Calculations on the etch step (*GeH)(*Si)2SiF + HF(g) → (*GeH)(*Si)SiF2 + *SiH (HF breaking the Si-Si back bond) on Si0.5Ge0.5(100)-(2×1), with one H on each dimer atom (at the Si that starts bonded to F at 1.62, Si at 2.35, Si at 2.36 and Ge at 2.46 Å, whose 2.36 Å bond breaks, 1.22 nm² cell) with rev-vdW-DF2//r²SCAN+rVV10 (remark: r2SCAN+rVV10 missed its lab check on barriers; one random arrangement of the alloy) yield an activation barrier relative to the adsorbed reactants of 1.46 eV, a ΔE‡ measured from the separated reactants of 1.11 eV and a reverse activation barrier of 1.95 eV.

With rev-vdW-DF2//r²SCAN+rVV10, we obtain for the reaction Si-H* + SiH3(NSi2H6) → Si-SiH3* + disilazane (ligand exchange on a hydrogen-ended surface) on Si(100)-(2×1):H (one H per dimer atom) (cell area 1.18 nm²) (remark: not checked against measurements) an energy barrier relative to the adsorbed reactants of 1.51 eV, an E(TS) − E(separated reactants) of 1.02 eV, an activation barrier for the reverse reaction, starting from the adsorbed products of 1.16 eV and an effective barrier with desorption included (largest climb from any state to a later one along the reaction path) of 1.51 eV.

With HSE06-D3(BJ)//r²SCAN+rVV10, we obtain for the reaction O-H* + GaCl3 → O-GaCl2* + HCl on a-SiO2 (4.1 OH/nm²) (surface cell area 1.45 nm²) (remark: r2SCAN+rVV10 missed its lab check on barriers; one patch of a glass that a learned potential made; the adsorbed and transition states count from slightly different forms of the surface; the reference surface relaxed to a lower form; the slab has a lower form) an activation energy from the adsorbed state of 0.89 eV.

With optB88-vdW//r²SCAN+rVV10, we obtain for the reaction OH* + toluidine → C7H8N* + H2O (toluidine = p-toluidine) on a-HfO2 (6.7 OH/nm²) (surface cell area 1.19 nm²) (remark: r2SCAN+rVV10 missed its lab check on barriers; one patch of a glass that a learned potential made) an activation energy from the adsorbed state of 1.13 eV and a transition-state energy referenced to the reactants at infinite separation of -0.45 eV.

Calculations on the reaction C3H7Cl2Si* + H2O → C3H8Cl2OSi + H* at a full inhibitor layer of trichloro(propyl)silane (bound by Si(nPr)Cl3 + H* → SiC3H7Cl2* + HCl; 2.6 per nm²) on a-Si3N4 surface bearing 4.3 NH2 groups and 4.3 NH groups per nm² (surface cell area 1.16 nm²) with ωB97M-V//r²SCAN+rVV10 (remark: r2SCAN+rVV10 missed its lab check on layers' densities and losses; a higher saddle may lie on the way; its edge-sharing tetrahedra may be unusually reactive; one patch of a glass that a learned potential made; the slab has a lower form) yield an activation energy from the adsorbed state of 1.29 eV and a transition-state energy referenced to the reactants at infinite separation of 0.92 eV.

With r²SCAN+rVV10, we obtain for the reaction SiMe2(nBu)(NMe2) → SiMe2(nBu)* + NMe2* (SiMe2(nBu)(NMe2) = butyl(dimethylamino)dimethylsilane) on bare Mo(110) slab (surface cell area 1.12 nm²) (remark: this method missed its lab check on barriers; crowded by its periodic images) an activation energy from the adsorbed state of 0.50 eV and a transition-state energy referenced to the reactants at infinite separation of -1.16 eV.

Calculations on the reaction Ru(dmbd)(CO)3 → Ru(dmbd)(CO)2* + CO (Ru(dmbd)(CO)3 = tricarbonyl(2,3-dimethylbutadiene)ruthenium) on a-Al2O3 (7.2 OH/nm²) (surface cell area 1.11 nm²) with optB88-vdW//r²SCAN+rVV10 (remark: r2SCAN+rVV10 missed its lab check on barriers; one patch of a glass that a learned potential made; the slab has a lower form) yield an activation energy from the adsorbed state of 1.52 eV and a transition-state energy referenced to the reactants at infinite separation of 0.39 eV.